DFT results

At the r2SCAN+rVV10 level, the reaction N-H* + HfCp(NMe2)3 → N-Hf(C5H5)(NMe2)2* + HNMe2 (HfCp(NMe2)3 = (cyclopentadienyl)tris(dimethylamido)hafnium) on AlN(0001) surface terminated by NH2 on three quarters of the top Al and by NH3 on the remaining quarter (simulation cell cross-section 1.00 nm²) (remark: the polar slab has an unscreened field) shows a lower limit of the transition-state imaginary frequency of 769 1/cm and a zero-point energy of the transition state less that of the separated reactants of -0.05 eV.
According to r2SCAN+rVV10, the etch step (*Ge)2(*GeH)GeH + H2O(g) + H2O(g) → (*Ge)2(*GeH)Ge(OH) + H2(g) + H2O(g) (H2O replacing H, with a second H2O as the proton's relay) on H-terminated Ge(100)-(2×1) (one H per dimer atom) (supercell cross-section 1.28 nm²) has a TS imaginary frequency (lower bound) of 1139 1/cm.
According to r2SCAN+rVV10, the etch step (*O)2SiF2 + CF2(g) → (*O)SiF2-CF2-*O (CF2 inserting into the Si-O back bond; once the site has reacted with 1 HF) on α-cristobalite SiO2(101) with a surface fluorine density of 4.9 nm⁻² (supercell cross-section 1.63 nm²) (remark: so low a frequency is only rough) has a TS imaginary frequency (lower bound) of 196 1/cm.
According to r2SCAN+rVV10, the reaction C2H3O2* + H2 → AcOH + H* at a full inhibitor layer of acetic acid (bound by AcOH + OH* → C2H3O2* + H2O; 3.9 per nm²) on a-Ta2O5 (4.7 OH/nm²) (simulation cell cross-section 1.27 nm²) (remark: one patch of a glass that a learned potential made; the reference surface relaxed to a lower form; the slab has a lower form) has a lower limit of the transition-state imaginary frequency of 208 1/cm and a zero-point energy of the transition state less that of the separated reactants of 0.14 eV.
At the r2SCAN+rVV10 level, the reaction Si2Cl6(g) → Si2Cl5* + Cl* (dissociative adsorption) at the two atoms of one dimer (bare Si and bare Si) on silicon (001)-2x1 passivated with hydrogen except at the sites involved (slab area 2.36 nm² per cell) (remark: so low a frequency is only rough) shows a TS imaginary frequency (lower bound) of 46 1/cm.
According to r2SCAN+rVV10, the reaction O-H* + Ru(EtCp)(NC4H4) → O-Ru(EtCp)* + pyrrole (Ru(EtCp)(NC4H4) = (ethylcyclopentadienyl)(pyrrolyl)ruthenium) on O-terminated TiN(111) with 1 ML O on the sites of the next N layer and H on 1/3 of the O atoms (simulation cell cross-section 0.93 nm²) (remark: an unconfirmed saddle) has a lower limit of the transition-state imaginary frequency of 49 1/cm and a zero-point energy of the transition state less that of the separated reactants of 0.02 eV.
According to r2SCAN+rVV10, the reaction AcOH → OAc* + H* (by O-H scission; AcOH = acetic acid) on a-WO3 with 4.1 OH/nm² (W native oxide model) (simulation cell cross-section 1.46 nm²) (remark: an unconfirmed saddle; one patch of a glass that a learned potential made) has a lower limit of the transition-state imaginary frequency of 112 1/cm.
At the r2SCAN+rVV10 level, the etch step (*N)2(*NH)SiF + H2O(g) → (*N)(*NH)SiF(OH) + *NH (H2O breaking the Si-N back bond (to *N)) on amorphous Si3N4 functionalized with NH2 (4.3/nm²) and NH (4.3/nm²) (cleavage of the 1.82 Å bond of the Si initially coordinated by F at 1.61 Å and N at 1.70, 1.78 and 1.82 Å, cell area 1.16 nm²) (remark: one patch of a glass that a learned potential made; one site of one small amorphous model; the surface is metastable, as it has a lower form; so low a frequency is only rough) shows a TS imaginary frequency (lower bound) of 157 1/cm.
At the r2SCAN+rVV10 level, the reaction O-H* + hexyne → O-(hexyne·H)* (hexyne = 3-hexyne) on (0001) surface of wurtzite CoO bearing 5.7 bridging OH groups per square nanometre, representing cobalt native oxide (simulation cell cross-section 1.40 nm²) shows a lower limit of the transition-state imaginary frequency of 175 1/cm and a zero-point energy of the transition state less that of the separated reactants of -0.03 eV.
According to r2SCAN+rVV10, the etch step *Ti + *OH + HCl(g) + H2O(g) → *Ti-Cl + H2O(g) + H2O(g) (HCl turning OH into H2O, with H2O as the proton's relay) on hydroxylated anatase TiO2(001), with 4.7 terminal OH per nm² (1.28 nm² cell) (remark: the saddle covers only a later part of the step) has a lower bound on the magnitude of the transition-state imaginary frequency of 58 1/cm.
According to r2SCAN+rVV10, the reaction C6H13S* + H2 → HexSH + H* at a full inhibitor layer of hexanethiol (bound by HexSH + OH* → C6H13S* + H2O; 4.5 per nm²) on amorphous Al2O3 with 7.2 OH per nm² (1.11 nm² cell) (remark: one patch of a glass that a learned potential made; the slab has a lower form) has a lower limit of the transition-state imaginary frequency of 646 1/cm and a zero-point energy of the transition state less that of the separated reactants of 0.06 eV.
According to r2SCAN+rVV10, the etch step F2(g) → F (near the surface, with no covalent bond to it) + F (on 1 B) (F2 breaking its F-F bond) on monolayer h-BN (supercell cross-section 1.35 nm²) (remark: so low a frequency is only rough) has a TS imaginary frequency (lower bound) of 198 1/cm.